First-principles data

W2S3Te (Cm), sheet, 2 layers by optB86b-vdW (remark: doubtful) => electron affinity (EA) 5.3 eV
CsHSe, film, in (100) orientation,, ca. 10 Å thick, in the ordered crystal's own setting, outermost Cs sites occupied by Na by PBEsol => electron affinity (EA) 2.5 eV